Within GGA-PBEsol, the (100) surface of Y2RhAl4Ge2 in I4/mmm (4.2 Å film) is found to have a surface energy of 1.49 J/m2. Within GGA-PBEsol, Cr replacing Co (Cr(Co)) in CoHfF6 (cobalt hafnium fluoride) in Fm-3m, no. 225 (sublattice concentration 1/4) (remark: doubtful: the run may have ended in a false, metastable or unconverged electronic or spin state) is found to have a density of states within about 0.4 eV of the Fermi level of 0.457 states/eV per atom, a spin polarisation near the Fermi level of -68.25 %, a net spin moment of the cell of 11.97 μB and a largest spin moment on one atom of 2.918 μB. the La3CSb (10-10) surface in P63/mmc, no. 194 (12.1 Å thick film) was studied in GGA-PBEsol, where its density of states within about 0.2 eV of the Fermi level equals 1.060 states/eV per atom. The (110) surface of LaScGa2 intermetallic in Fm-3m, no. 225 (10.0 Å thick film) was studied in LDA, where its density of states within about 0.2 eV of the Fermi level equals 0.919 states/eV per atom. Within LDA, the (11-20) surface of NiSiP2 in P3m1 (5.2 Å film) (remark: doubtful: it includes the strain energy of another functional's geometry) is found to have a surface energy of 1.11 J/m2. Within HSE06, a neutral vacant B site (Va(B)) (site 1 of 2) in AlCaB3O7 in Cmme, no. 67 (48 atoms per supercell, pure elements as reference) is found to have a formation energy of 11.98 eV. A neutral vacant Pd site (Va(Pd)) in Ca2Pt3PdAl4 intermetallic in P-4m2, no. 115 (calculated in a cell of 40 atoms) was studied in r²SCAN, where its density of states within about 0.4 eV of the Fermi level equals 0.423 states/eV per atom. A neutral Fe vacancy (next to 4 B, 10 Fe and 1 Mn) in MnFe6CoB4 in Cmm2 (36-atom cell) was studied in r²SCAN, where its density of states within about 0.4 eV of the Fermi level equals 0.458 states/eV per atom, its spin polarisation near the Fermi level equals -31.12 %, its net spin moment of the cell equals 51.96 μB and its largest spin moment on one atom equals 3.102 μB.